| Formula | Symmetry | Case | Method | Remark | Average B–N bond length over 3 bonds to the defect B [Å] |
|---|---|---|---|---|---|
| wurtzite gallium nitride | P6<sub>3</sub>mc | In<sub>Ga</sub>–B<sub>Ga</sub> pair, q = 0, point group C1 | PBEsol at r²SCAN's lattice | the defect has a further local mode, which wasn't calculated | 1.644 |